DFT results

DFT-PBEsol gives YIn$_{3}$N$_{4}$ (space group Pm$\bar{3}$m) a volume per atom of 13.1 A^3/atom. SCAN gives Nb$_{5}$VN$_{6}$ (space group P$\bar{6}$) a volume per atom of 11.0 A^3/atom. DFT-PBEsol gives PbCdSnTe$_{3}$ (space group P3m1) a volume per atom of 30.2 A^3/atom. GFN1-xTB (tight binding) gives Al$_{3}$InP$_{2}$AsSb (space group Pmm2) a volume per atom of 23.2 A^3/atom.